HSE06 hybrid DFT run on KBaTiNbO6 (#6) finished: calculated band gap Eg = 3.53 eV
r2SCAN meta-GGA run on HfNb5Mo6 (#123) finished: volume = 17.0 Å³ per atom
HSE06 hybrid DFT run on AgAl(AsO4)F (#52) finished: calculated band gap Eg = 4.00 eV
r2SCAN meta-GGA run on rhombohedral HgMnO3 finished: density ρ = 9.53 g/cm^3, ΔE vs. competing phases = 135 meV per atom, cohesive energy (E_coh) = 3.67 eV atom⁻¹
G0W0 from r²SCAN run on MgCdInAsSe2 (P3m1), start: r²SCAN, carriers: electrons finished: electron effective mass m* from single-shot GW along the axis of smallest mass = 0.09 mₑ, maximum eigenvalue of the G0W0 electron effective mass tensor = 0.14 mₑ, assured electron density-of-states effective mass (G0W0) = 0.10 mₑ, Nv*K* (electrons, G_0W_0) = 1, assured electron complexity factor (G0W0) = 1
r²SCAN+U run on FeRhO3 (#161) finished: formation energy from the elements = -1.34 eV atom⁻¹
r²SCAN+rVV10 run on Ca4SbBr5 (#141) finished: lowest optical phonon frequency ω_opt(Γ) = 22 cm-1, ω_max(Γ) with LO–TO splitting = 274 cm-1
r2SCAN meta-GGA run on Hf3Be2C4 (#15) finished: volume = 11.0 Å³ per atom
r2SCAN meta-GGA run on copper tantalum telluride (#42) finished: compression modulus = 36 GPa
HSE06 with spin-orbit coupling where it matters run on TlErSe2 (#166) (remark: without spin-orbit coupling) finished: me* = 0.79 mₑ
r2SCAN meta-GGA run on rock-salt hafnium monocarbide finished: volume = 12.5 Å³ per atom
Boltzmann equation in PET-MAD, on a structure that the potential relaxed and DFT didn't run on Mo3NiSi6P12 (#157), temperature: 300 finished: κC/(κP + κC) at 300 K (phonon BTE, ML potential) = 6.88 %, fractional four-phonon scattering rate Γ4/Γ_tot of heat-carrying phonons at 300 K from the Boltzmann transport equation (BTE) using an ML interatomic potential = 6.3 %, cutoff MFP giving half of the total lattice thermal conductivity at 300 K by the BTE with a machine-learned force field = 29.3 nm, lattice contribution to the a-axis thermal conductivity at 300 K (MLFF + BTE) = 7.03 W/(m K), phononic thermal conductivity κph parallel to the crystallographic b axis at 300 K from the BTE with a machine learning potential (MLP) = 7.03 W/(m K), κL along c at 300 K (MLIP-BTE) = 1.23 W/(m K)